Calculated properties

Formula	Functional	Smallest bond length between Ti of the adsorbate and N of the surface [Å]	Minimum Ti-Ti bond length between adsorbate and surface [Å]	Smallest bond length between O of the adsorbate and Ti of the surface [Å]	Smallest bond length between N of the adsorbate and Ti of the surface [Å]	C-C bond length of the adsorbed species [Å]	Longest Ti-O bond length in the adsorbate [Å]
Ti(CH3CH(CH3)O)3(NH2) adsorbed on N/Ti-terminated TiN(100)	rev-vdW-DF2	1.91	2.90	2.09	2.23	1.53	2.00